EAM (force field) run on Ti3Co4Cu (R-3m) finished: C11 = 217.9 GPa, C12 = 101.5 GPa, C13 = 71.37 GPa, C33 = 253.3 GPa, C44 = 22.71 GPa
PET-MAD-S 1.6+D3(BJ) (machine-learned potential) run on NaHgPS4 (I-4) finished: C11 = 31.94 GPa, C12 = 27.61 GPa, C13 = 24.80 GPa, C33 = 28.28 GPa, C44 = -17.04 GPa
DFT (PBEsol) run on Ag3SO3F3 (R3) (remark: doubtful: it relaxed to a cell whose proportions differ from the given one's by over 8%) finished: C11 = 28.95 GPa, C12 = 38.89 GPa, C13 = 23.71 GPa, C33 = 30.98 GPa, C44 = -2.00 GPa
MACE-MPA-0 (machine-learned potential) run on Fe4Ni8In3Ga (Pm-3m) finished: C11 = 148.5 GPa, C12 = 148.5 GPa, C44 = 85.58 GPa
PET-OMat-S (machine-learned potential) run on Co3Ni3In2 (R3m) finished: C11 = 215.4 GPa, C12 = 123.0 GPa, C13 = 100.2 GPa, C33 = 248.7 GPa, C44 = 19.00 GPa
DFT (PBEsol) run on GeSe2 (P3_121) (remark: doubtful: the cell is unstable against strain in DFT) finished: C11 = 24.84 GPa, C12 = 26.91 GPa, C13 = 6.98 GPa, C33 = 90.13 GPa, C44 = 12.44 GPa
SevenNet-l3i5 (machine-learned potential) run on PdCuGa2 (P4/mmm) finished: C11 = 114.6 GPa, C12 = 120.9 GPa, C13 = 109.2 GPa, C33 = 163.6 GPa, C44 = 13.55 GPa
PET-OMat-S (machine-learned potential) run on Sc2Fe9Ga (P4/mmm) finished: C11 = 93.93 GPa, C12 = 132.4 GPa, C13 = 102.3 GPa, C33 = 149.4 GPa, C44 = 38.26 GPa
DFT (PBEsol) run on InAl3NAs3 (P3m1) (remark: doubtful: the cell is unstable against strain in DFT) finished: C11 = 65.61 GPa, C12 = 102.5 GPa, C13 = 49.31 GPa, C33 = 161.3 GPa, C44 = 27.55 GPa
r2SCAN meta-GGA run on TaCo4Ge5 (P4/mmm) (remark: doubtful: the cell is unstable against strain in DFT) finished: C11 = 258.9 GPa, C12 = 113.2 GPa, C13 = 131.8 GPa, C33 = 238.5 GPa, C44 = 23.85 GPa
r2SCAN meta-GGA run on fcc Ta (remark: doubtful: the cell is unstable against strain in DFT) finished: C11 = 124.2 GPa, C12 = 236.5 GPa, C44 = 82.16 GPa
DFT (PBEsol) run on Sc2MnAgC (P4/mmm) (remark: not the ground state) finished: C11 = 249.6 GPa, C12 = 29.86 GPa, C13 = 45.01 GPa, C33 = 184.7 GPa, C44 = 55.05 GPa, νH = 0.233
DFT (PBEsol) run on Li2MgBeN2 (R3m) (remark: doubtful: the cell is unstable against strain in DFT) finished: C11 = 138.3 GPa, C12 = 143.8 GPa, C13 = 58.99 GPa, C33 = 234.5 GPa, C44 = 90.51 GPa
DFT (PBEsol) run on TiFe3 (Pm-3m) (remark: doubtful: the cell is unstable against strain in DFT) finished: C11 = 125.7 GPa, C12 = 208.1 GPa, C44 = 34.35 GPa
HSE06 hybrid DFT run on MoRu (Pm-3m) (remark: doubtful: the cell is unstable against strain in DFT) finished: C11 = 223.7 GPa, C12 = 309.9 GPa, C44 = 123.0 GPa
r2SCAN meta-GGA run on CoCuBi (F-43m) (remark: doubtful: the cell is unstable against strain in DFT) finished: C11 = 59.86 GPa, C12 = 64.71 GPa, C44 = 8.58 GPa
DFT-LDA run on AgHf2N3 (P-3m1) (remark: doubtful: the cell is unstable against strain in DFT) finished: C11 = 402.0 GPa, C12 = 165.9 GPa, C13 = 116.1 GPa, C33 = 227.9 GPa, C44 = -50.48 GPa
PET-MAD-S 1.6 (machine-learned potential) run on In3RbNa2BiAs (P3m1) finished: C11 = -92.42 GPa, C12 = 141.8 GPa, C13 = 2.70 GPa, C33 = 38.22 GPa, C44 = -17.98 GPa
r2SCAN meta-GGA run on Mn5Fe2Ni7 (P4/mmm) (remark: doubtful: the cell is unstable against strain in DFT) finished: C11 = 159.1 GPa, C12 = 200.0 GPa, C13 = 123.3 GPa, C33 = 205.5 GPa, C44 = 96.72 GPa
MACE-MPA-0 (machine-learned potential) run on LaScO3 (P3m1) (remark: doubtful: the cell is unstable against strain in DFT) finished: C11 = 152.1 GPa, C12 = 132.8 GPa, C13 = 61.98 GPa, C33 = 117.4 GPa, C44 = 45.23 GPa
PET-OMAD-S (machine-learned potential) run on LiCdBN2 (I-4m2), on the lattice of LiMgBN2 finished: C11 = 123.0 GPa, C12 = 158.2 GPa, C13 = 150.7 GPa, C33 = 194.2 GPa, C44 = -19.38 GPa
HISS run on CoFe7 (Fm-3m) (remark: doubtful: the cell is unstable against strain in DFT) finished: C11 = -93.81 GPa, C12 = 133.8 GPa, C44 = -420.7 GPa
MACE-MPA-0 (machine-learned potential) run on La2Bi4O8BrCl (I4/mmm) finished: C11 = 169.3 GPa, C12 = 52.54 GPa, C13 = 28.25 GPa, C33 = 55.90 GPa, C44 = -6.49 GPa
PET-OMat-S (machine-learned potential) run on Hf2Pd3Si4 (P-3m1) finished: C11 = 143.2 GPa, C12 = 95.23 GPa, C13 = 107.7 GPa, C33 = 158.0 GPa, C44 = -19.72 GPa
PET-OMat-S (machine-learned potential) run on Rh2VAl (Fm-3m) finished: C11 = 180.7 GPa, C12 = 210.8 GPa, C44 = 91.89 GPa
r2SCAN meta-GGA run on Cu2Se (Pn-3m) finished: C11 = 55.73 GPa, C12 = 58.66 GPa, C44 = 0.53 GPa, G_Hill = 0.67 GPa, Young's modulus (Voigt–Reuss–Hill average) = 2.01 GPa
PET-MAD-S 1.6 (machine-learned potential) run on KAgCrO4 (I-4) (remark: doubtful: it relaxed to a cell whose proportions differ from the given one's by over 8%) finished: C11 = 53.75 GPa, C12 = 30.51 GPa, C13 = 27.39 GPa, C33 = 25.79 GPa, C44 = -0.89 GPa
PBEsol+D3 run on NaClF (I4/mmm) (remark: doubtful: the cell is unstable against strain in DFT) finished: C11 = 70.73 GPa, C12 = 10.38 GPa, C13 = 13.94 GPa, C33 = 95.87 GPa, C44 = -5.75 GPa
PET-OMAD-S (machine-learned potential) run on Cs2TlScCl6 (P4/mmm) finished: C11 = 43.22 GPa, C12 = 6.79 GPa, C13 = 3.39 GPa, C33 = 32.92 GPa, C44 = -0.75 GPa
PET-OMat-S (machine-learned potential) run on FeNb2Ga2 (P4/mbm) finished: C11 = 106.7 GPa, C12 = 173.0 GPa, C13 = 144.4 GPa, C33 = 233.4 GPa, C44 = 125.9 GPa
PET-OMat-S (machine-learned potential) run on La2Ir3CuGa4 (P-4m2) finished: C11 = 145.8 GPa, C12 = 87.85 GPa, C13 = 110.6 GPa, C33 = 144.5 GPa, C44 = -12.58 GPa
PET-OMAD-S (machine-learned potential) run on HfGa12 (Fm-3m) finished: C11 = 29.60 GPa, C12 = 66.52 GPa, C44 = 21.20 GPa